Simulation summary

monoclinic GeLi2S4Zn [Pc, #7], Bi on the Ge site, 1 in 4 / DFT (r2SCAN) / net spin magnetization integrated over the cell 1 μ_B / max. atomic spin moment ms 0.175 μ_B
beta-NOTa [P21/c, #14], Re on the Ta site, 1 in 8 / DFT (LDA) / net spin magnetization integrated over the cell 1.999 μ_B / max. atomic spin moment ms 1.163 μ_B
rhombohedral Br6In2Pb [R3, #146], Hg on the In site (site 1 of 2), 1 in 8 / SCAN+rVV10 / net spin magnetization integrated over the cell 0.998 μ_B / max. atomic spin moment ms 0.106 μ_B
2H-SiC [P63mc], Au substituting for Si, 2.78% Au / MS-B86bl (remark: doubtful: the moment doesn't fit the electron count, so bands are partly filled on this k-mesh) / net spin magnetization integrated over the cell 1.221 μ_B / max. atomic spin moment ms 0.242 μ_B